Simulation summary

Formula	System	Theory	Remark	Result
monoclinic HfO2(001) after amination, with bridge-bonded NH2 at 3.8 nm⁻² and bridge-bonded OH at 3.8 nm⁻²	O atom (bonded to H and O; accepting an H bond from N, donating an H bond to O) of intact adsorbed H2O2, 0.95 nm⁻² coverage	HSE06 ΔSCF on r2SCAN+rVV10 geometries	its lab check passed, but had no case like this; the surface is metastable, as it has a lower form; less sure, as electrons probably drifted into a level that the hole pulls down	O 1s binding energy (referenced to the vacuum level of the adsorbate-free surface, calibrated to one measured line) 537.96 eV; oxygen 1s core-electron binding energy shift (ΔCEBE) from the same level in the substrate 3.26 eV
amorphous SiO2 bearing 4.1 OH groups per square nanometer	surface O atom (bonded to Si, and to Nb of the adsorbate; 0.2 Å below the adsorbate-free surface's top heavy atom) beside the adsorbed product of the step O-H* + O-NbF4* → (O)2NbF3* + HF (earlier: NbF5 monomer binds at O-H and loses F as HF), 0.69 nm⁻² coverage	PBEsol ΔSCF on r2SCAN+rVV10 geometries	its lab check passed, but had no case like this; one small patch, and a learned potential made the glass; the surface is metastable, as it has a lower form; the product may have lower forms	O 1s binding energy (referenced to the vacuum level of the adsorbate-free surface, calibrated to one measured line) 538.09 eV; oxygen 1s core-electron binding energy shift (ΔCEBE) from the same level in the substrate -0.07 eV
amorphous Al2O3 bearing 7.2 OH groups per square nanometer	O atom (bonded to P, and to Al of the surface) of intact adsorbed BuPO3H2, 0.45 nm⁻² coverage	HSE06 ΔSCF on r2SCAN+rVV10 geometries	its lab check passed, but had no case like this; one small patch, and a learned potential made the glass; the surface is metastable, as it has a lower form	O 1s binding energy (referenced to the vacuum level of the adsorbate-free surface, calibrated to one measured line) 537.32 eV; oxygen 1s core-electron binding energy shift (ΔCEBE) from the same level in the substrate 1.33 eV
hydroxylated (0001) slab of wurtzite ZnO (bridging OH: 5.6 nm⁻²)	surface O atom (bonded to H and Zn; accepting an H bond from O; 0.6 Å above the adsorbate-free surface's top heavy atom) beside the adsorbed product of the step OH* + H2O2 → OOH* + H2O, 0.92 nm⁻² coverage	HSE06 ΔSCF on r2SCAN+rVV10 geometries	the slab has an unscreened polarization field; the slab's own field lowers the top's lines by roughly 0.2 eV against the substrate's; the product may have lower forms	O 1s binding energy (referenced to the vacuum level of the adsorbate-free surface, calibrated to one measured line) 534.18 eV; oxygen 1s core-electron binding energy shift (ΔCEBE) from the same level in the substrate 1.06 eV
bare hexagonal La2O3(0001) surface	O atom (bonded to H and C, and to La of the surface; donating an H bond to O) of intact adsorbed iPrOH, 0.83 nm⁻² coverage	PBEsol ΔSCF on r2SCAN+rVV10 geometries	its lab check passed, but had no case like this; a little less sure, as it converged slowly	O 1s binding energy (referenced to the vacuum level of the adsorbate-free surface, calibrated to one measured line) 536.72 eV
bare m-ZrO2(-111) surface	surface O atom (bonded to 3 Zr, and to W of the adsorbate; 0.3 Å below the adsorbate-free surface's top heavy atom) beside intact adsorbed WF6, 0.75 nm⁻² coverage	r2SCAN ΔSCF on r2SCAN+rVV10 geometries	its lab check passed, but had no case like this; at best metastable, as a reacted form is lower	O 1s binding energy (referenced to the vacuum level of the adsorbate-free surface, calibrated to one measured line) 536.91 eV; oxygen 1s core-electron binding energy shift (ΔCEBE) from the same level in the substrate 1.76 eV; ΔBE_initial(O 1s) vs. substrate peak 1.44 eV; ΔBE_final(O 1s) vs. substrate peak 0.32 eV
hydroxylated (001) face of anatase-phase TiO2 bearing 4.7 terminal OH groups per square nanometer	surface O atom (bonded to Ti, and to Si of the adsorbate; accepting an H bond from O; 0.1 Å above the adsorbate-free surface's top heavy atom) beside the adsorbed product of the step O-H* + SiH3(NiPr2) → O-SiH3* + HNiPr2, 0.78 nm⁻² coverage	PBEsol ΔSCF on r2SCAN+rVV10 geometries	its lab check passed, but had no case like this; the real surface's full reconstruction is left out; the product may have lower forms	O 1s binding energy (referenced to the vacuum level of the adsorbate-free surface, calibrated to one measured line) 536.68 eV; oxygen 1s core-electron binding energy shift (ΔCEBE) from the same level in the substrate 0.99 eV